{"formula": "Nb4MoGe3", "sg": "I4/mcm", "xc": "r2SCAN meta-GGA", "nearest-neighbour Ge–Ge distance [Å]": 2.55, "nearest-neighbour Mo–Mo distance [Å]": 2.55, "minimum molybdenum–germanium bond distance d_min [Å]": 2.66, "minimum niobium–germanium bond distance d_min [Å]": 2.69}
{"formula": "Tb2ReC2", "sg": "Pnma", "xc": "r2SCAN meta-GGA", "minimum rhenium–carbon bond distance d_min [Å]": 1.91, "minimum terbium–carbon bond distance d_min [Å]": 2.50}
{"formula": "Y4ScAs5", "sg": "I4/m", "xc": "r2SCAN meta-GGA", "minimum scandium–arsenic bond distance d_min [Å]": 2.81, "minimum yttrium–arsenic bond distance d_min [Å]": 2.87}
{"formula": "VCr2AlB4", "sg": "Pmmm", "xc": "r2SCAN meta-GGA", "nearest-neighbour B–B distance [Å]": 1.73, "minimum chromium–boron bond distance d_min [Å]": 2.16, "minimum aluminum–boron bond distance d_min [Å]": 2.25, "minimum vanadium–boron bond distance d_min [Å]": 2.27}
{"formula": "La2Ag3Ga5", "sg": "Ibam", "xc": "r2SCAN meta-GGA", "minimum silver–gallium bond distance d_min [Å]": 2.54, "nearest-neighbour Ga–Ga distance [Å]": 2.60, "minimum lanthanum–gallium bond distance d_min [Å]": 3.33}
{"formula": "K2PdSe2", "sg": "Immm", "xc": "r²SCAN+rVV10", "minimum palladium–selenium bond distance d_min [Å]": 2.49, "minimum potassium–selenium bond distance d_min [Å]": 3.33}
{"formula": "Ca2Cd2Sb3", "sg": "C2/m", "xc": "r²SCAN+rVV10", "minimum cadmium–antimony bond distance d_min [Å]": 2.84, "nearest-neighbour Sb–Sb distance [Å]": 2.85, "minimum calcium–antimony bond distance d_min [Å]": 3.16}
{"formula": "Tl3U3VS8", "sg": "R-3m", "xc": "r²SCAN+rVV10", "minimum vanadium–sulfur bond distance d_min [Å]": 2.59, "minimum uranium–sulfur bond distance d_min [Å]": 2.72, "minimum thallium–sulfur bond distance d_min [Å]": 3.18}
{"formula": "Cs2Tl2Te2Se", "sg": "C2/m", "xc": "r²SCAN+rVV10", "minimum thallium–selenium bond distance d_min [Å]": 2.73, "minimum thallium–tellurium bond distance d_min [Å]": 3.07, "minimum cesium–selenium bond distance d_min [Å]": 3.56}
{"formula": "SrCmIO6", "sg": "P-31c", "xc": "r2SCAN meta-GGA", "minimum iodine–oxygen bond distance d_min [Å]": 1.89, "shortest Cm–O bond length [Å]": 2.36, "minimum strontium–oxygen bond distance d_min [Å]": 2.56}
{"formula": "Ba2Ag4Sn3Ge", "sg": "P-4m2", "xc": "r2SCAN meta-GGA", "minimum silver–germanium bond distance d_min [Å]": 2.79, "minimum silver–tin bond distance d_min [Å]": 2.79, "minimum barium–silver bond distance d_min [Å]": 3.66}
{"formula": "CaY3Zn2", "sg": "P4/mmm", "xc": "r2SCAN meta-GGA", "minimum yttrium–zinc bond distance d_min [Å]": 3.06, "nearest-neighbour Ca–Ca distance [Å]": 3.60}
{"formula": "Bi2Mo2O7(TeO3)2", "sg": "P-1", "xc": "r2SCAN meta-GGA", "minimum molybdenum–oxygen bond distance d_min [Å]": 1.73, "minimum tellurium–oxygen bond distance d_min [Å]": 1.87, "minimum bismuth–oxygen bond distance d_min [Å]": 2.23}
{"formula": "Li4CeP2", "sg": "R-3m", "xc": "r2SCAN meta-GGA", "minimum lithium–phosphorus bond distance d_min [Å]": 2.43, "minimum cerium–phosphorus bond distance d_min [Å]": 3.10}
{"formula": "La2Cu3Ga5", "sg": "Ibam", "xc": "r2SCAN meta-GGA", "minimum copper–gallium bond distance d_min [Å]": 2.45, "minimum lanthanum–gallium bond distance d_min [Å]": 3.15}
{"formula": "CoAg3Al6", "sg": "P3m1", "xc": "r2SCAN meta-GGA", "minimum cobalt–aluminum bond distance d_min [Å]": 2.36, "minimum silver–aluminum bond distance d_min [Å]": 2.53}
{"formula": "TaPd5Al", "sg": "P4/mmm", "xc": "r2SCAN meta-GGA", "minimum palladium–aluminum bond distance d_min [Å]": 2.50, "nearest-neighbour Pd–Pd distance [Å]": 2.76, "minimum tantalum–palladium bond distance d_min [Å]": 2.76}
{"formula": "YSbO4", "sg": "I41/a", "xc": "r2SCAN meta-GGA", "minimum antimony–oxygen bond distance d_min [Å]": 1.90, "minimum yttrium–oxygen bond distance d_min [Å]": 2.32}
{"formula": "C12H16I3KMnO15", "sg": "P1", "xc": "r²SCAN+U+rVV10", "minimum hydrogen–oxygen bond distance d_min [Å]": 0.98, "minimum hydrogen–carbon bond distance d_min [Å]": 1.09, "minimum carbon–oxygen bond distance d_min [Å]": 1.21, "minimum manganese–oxygen bond distance d_min [Å]": 2.16, "minimum hydrogen–iodine bond distance d_min [Å]": 2.48, "minimum potassium–oxygen bond distance d_min [Å]": 2.73}
{"formula": "SmIr2Si2", "sg": "P4/nmm", "xc": "r2SCAN meta-GGA", "minimum iridium–silicon bond distance d_min [Å]": 2.39, "minimum samarium–iridium bond distance d_min [Å]": 3.15}
{"formula": "Li5Cu3Ni2O10", "sg": "P-1", "xc": "r²SCAN+U", "minimum nickel–oxygen bond distance d_min [Å]": 1.86, "minimum copper–oxygen bond distance d_min [Å]": 1.89, "minimum lithium–oxygen bond distance d_min [Å]": 2.02}
{"formula": "K2AgI3", "sg": "Pnma", "xc": "r²SCAN+rVV10", "minimum silver–iodine bond distance d_min [Å]": 2.83, "minimum potassium–iodine bond distance d_min [Å]": 3.45}
{"formula": "Zr3Ti2Co3", "sg": "Cmcm", "xc": "r2SCAN meta-GGA", "minimum titanium–cobalt bond distance d_min [Å]": 2.31, "minimum zirconium–cobalt bond distance d_min [Å]": 2.68}
{"formula": "K2U2MoO10", "sg": "P21/c", "xc": "r2SCAN meta-GGA", "minimum molybdenum–oxygen bond distance d_min [Å]": 1.74, "minimum uranium–oxygen bond distance d_min [Å]": 1.82, "minimum potassium–oxygen bond distance d_min [Å]": 2.73}